Task: estimate the r²SCAN result for alpha-B3GdO6 (at 600 K).
Answer: frequency at which the normalised accumulated lattice thermal conductivity for 100 nm crystallites reaches 50% 285 cm^-1 and frequency at which the normalised accumulated lattice thermal conductivity for 100 nm crystallites reaches 90% 868 cm^-1